Computed values

According to r2SCAN+D3(BJ), a neutral rhodium vacancy (VRh) (site 1 of 2) in orthorhombic AuRh₂La₅ in Fmmm (32-atom cell, from the pure elements) has an energy of formation of 2.32 eV.
At the HSE06 level, monoclinic NiNbZrSi₂(100) in C2/m (8.7 Å film) shows a calculated E_gap of 0.00 eV.
According to optB88-vdW, orthorhombic Ga₂CaSr₂Ge₂(010) in Immm (11.6 Å film) has a work function of 3.51 eV.
According to HSE06, hexagonal AlAu(0001) in P6₃/mcm (7.1 Å film) (remark: doubtful) has an electronic DOS in a window of about ±0.2 eV centered on the Fermi energy of 0.299 states/eV per atom.
At the r2SCAN level, a hafnium-on-yttrium substitution (HfY) in monoclinic ZnRu₂YLa in Cm (1 in 6) shows an energy of substitution of 0.23 eV.
At the r2SCAN level, the (100) surface of FeRh2Sn in I4/mmm (4.1 Å film) shows a specific surface energy of 1.80 J/m^2.
At the HSE06 level, trigonal AlLiRb₂F₆(112̄0) in P3̄m1 (5.9 Å film) shows an E_vac − E_VBM of 8.65 eV.
At the r2SCAN+rVV10 level, tetragonal Ni₄SrP₂(001) in P4₂/mnm (7.0 Å film) shows a specific surface energy of 1.69 J/m^2.